We ran r²SCAN+rVV10 on the Rh(111) surface carrying 1.3 adsorbed chlorine atoms per nm², with no termination before adsorption (cell area 0.75 nm²) (remark: its electronic state is in doubt; r2SCAN+rVV10's magnetism here may be an artefact; this method missed its lab check on level shifts) and found that its surface work function is 5.21 eV and its work function change relative to the unmodified surface is -0.03 eV.

When a free-standing 0.85 nm diameter [2-1-10] nanowire of Ni2Al3 (P-3m1) (17 atoms per repeat, as Al10Ni7) is calculated with PBEsol on rescaled r²SCAN geometries (remark: this method missed its lab check on elements' work functions), the Φ is 4.16 eV.